DFT results

thermal ALD, film: NbSi<sub>2</sub>, starting surface: NbSi<sub>2</sub>(10-12), Si-terminated, pulse sequence: NbF<sub>5</sub>, SiH<sub>2</sub>I<sub>2</sub>, doses: 10 Pa for 2 s then 100 Pa for 10 s, with 5 s purges by a mean-field microkinetic model on r2SCAN+rVV10//rev-vdW-DF2 (worse than guessing on published processes) (remark: this model missed its lab check; depends on steps whose barriers are unknown; some by-products' volatility is assumed; saturation is unsure, as dense layers rebuild the surface; self-limited growth) -> net Nb growth per cycle (200 °C) 0.15 atoms/nm², net Si growth per cycle (200 °C) 0.29 atoms/nm²